## wurtzite MgTe, Bi on the Mg site (Bi_Mg), 1 of 18 replaced
MS2 results
M_tot per cell: 1 Bohr magnetons
largest local magnetic moment (spin contribution): 0.448 Bohr magnetons

## MgTiNi2Bi2 in R3m
DFT-PBEsol results
remark: doubtful: the gap is so narrow that the bands may be crossed or inverted
theoretical smallest direct gap: 0.463 eV

## ZrN in P6_3/mmc, (10-10)-oriented surface, 8.3 Å thin film
WC results
electron work function: 2.62 eV
experiment: ZrN (Fm-3m): work function 3.9 eV

## zinc-blende Si0.5Ge0.5, neutral Si-on-Ge antisite (Si_Ge), Ge-rich limit, 32-atom supercell
DFT-PBEsol results
E_form: -0.09 eV

## Y2O3 in R-3c, (0001)-oriented surface, 5.0 Å thin film
WC results
electron affinity: 0.55 eV
experiment: Y2O3 (Ia-3): electron affinity 1.84 eV

## ordered Sn0.5Ge0.5Se0.5Te0.5 in Cm, (010)-oriented surface, 6.3 Å thin film
DFT-PBE results
electron affinity: 4.08 eV

## BaSrCoMnO5 in Pmmm
PET-OMat-S (machine-learned potential) results
highest Gamma-point phonon wavenumber of the calculated cell: 570.4 cm^-1
energy relative to the composition-weighted average of Sr2CoMnO5 and Ba2CoMnO5 in their P4/mmm forms: 7.852 meV atom⁻¹

## zircon-type ThGeO4, (110)-oriented surface, 12.8 Å thin film
r2SCAN+D3(BJ) results
ionisation energy: 7.33 eV

## cotunnite-type CaH2 in Pnma, (010) surface, 5.4 Å film
HSE06@PBE results
electron affinity: 0.88 eV

## CuGaSTe in R3m, (11-20)-oriented surface, 7.9 Å thin film
DFT-HSE06 results
electron affinity: 3.86 eV

## chalcopyrite MgSnAs2 in I-42d, (110)-oriented surface, 4.3 Å thin film
DFT-r2SCAN results
surface energy σ: 0.57 J/m2

## Pt2Si3 in P6_3/mmc, (0001)-oriented surface, 6.0 Å thin film
DFT-PBE results
surface energy σ: 1.15 J/m2

## AlBSbP in I2_12_12_1
DFT-PBEsol results
mass density: 4.165 g/cc
mean nearest-neighbour distance: 2.187 Å
a: 5.220 Å
unit-cell parameter b: 5.288 Å
c: 11.01 Å
mean nearest-neighbour (NN) distance of antimony for a coordination number of 4: 2.482 Å

## Cd3TeSSe in Cm
DFT-r2SCAN results
mass density: 5.384 g/cc
mean nearest-neighbour distance: 2.629 Å
a: 16.20 Å
unit-cell parameter b: 4.385 Å
c: 10.38 Å
β (conventional cell): 105.5 deg

## IrAl2 in P4/mmm, Fe on the Al site (Fe_Al), 1 of 16 replaced
DFT-PBE results
ΔE_sub: 0.93 eV

## YAl3PN3 in Cm
DFT-PBE results
mass density: 3.517 g/cc
mean nearest-neighbour distance: 1.992 Å
a: 12.10 Å
unit-cell parameter b: 3.455 Å
c: 5.858 Å
β (conventional cell): 110.6 deg

## ZrOS in P2_13
HSE06@PBE results
theoretical smallest direct gap: 4.484 eV

## ordered InSe0.5S0.5 in P3m1, nanosheet, thickness of 3 layers
DFT-PBE results
remark: doubtful
ionisation energy: 5.80 eV

## Li2MnN2 in P-3m1
DFT-PBEsol results
largest local magnetic moment (spin contribution): 2.493 Bohr magnetons

## TiS3 in P2_1/m, N on the S site (N_S) (site 2 of 3), 1 of 24 replaced
PBE+D3(BJ) results
remark: doubtful
M_tot per cell: 0.374 Bohr magnetons
largest local magnetic moment (spin contribution): 0.023 Bohr magnetons

## ordered Na0.5Li0.5AlSe2 in C222_1
PBEsol+D3 results
theoretical smallest direct gap: 2.612 eV

## WSSe, neutral W vacancy in a sheet, 36-atom cell
rev-vdW-DF2 results
remark: doubtful
ionisation energy: 4.98 eV

## B20 PtAl in P2_13, neutral vacant Al site (Va_Al), Pt-rich limit, 32-atom supercell
DFT-r2SCAN results
remark: doubtful: it includes the strain energy of another functional's geometry
E_form: 1.09 eV

## Ga3AsSb2 in I-4m2, (100)-oriented surface, 4.2 Å thin film
PBE+D3(BJ) results
remark: doubtful: it includes the strain energy of another functional's geometry
surface energy σ: 0.58 J/m2

## ordered Ta0.5Nb0.5MoIr2Si2 in Pm
DFT-PBE results
remark: doubtful
atomic volume: 14.8 Å³/atom

## SnSi2Ge3 in P3m1, Sb substituting for Ge (next to 3 Si and 1 Sn), 16.7% Sb
AM05+SOC results
electronic density of states near the Fermi level (within about 0.4 eV): 0.283 states/eV per atom

## B2 LuAu in Pm-3m, (110) surface, 7.4 Å film
DFT-PBEsol results
electron work function: 3.55 eV

## LaAu2, slab cut parallel to the (110) plane, thickness of about 8 Å, with substitution of the outermost Au by Zn
DFT-PBEsol results
electronic density of states near the Fermi level (within about 0.2 eV): 0.760 states/eV per atom

## ZrO2 in P4_2/nmc, (101)-oriented surface, 11.8 Å thin film
DFT (LDA) results
ionisation energy: 7.13 eV

## InBPSb in P3m1
DFT-PBEsol results
Debye temperature from elastic constants: 352.9 K

## NbAsBr in Cm
DFT (LDA) results
remark: doubtful: the cells may differ in a second way, such as a distortion that only some of them made, so their differences needn't come from the stated change
electronic density of states near the Fermi level (within about 0.4 eV): 0.592 states/eV per atom

## In3Ga3As2P4 in Cm
MACE-MPA-0 (machine-learned potential) results
formation energy per atom: -0.29 eV per atom